With TASK, we obtain for orthorhombic Zn₂GeS₄ (Pmn2₁) a calculated E_g^dir − E_g (TASK) of 0.19 eV.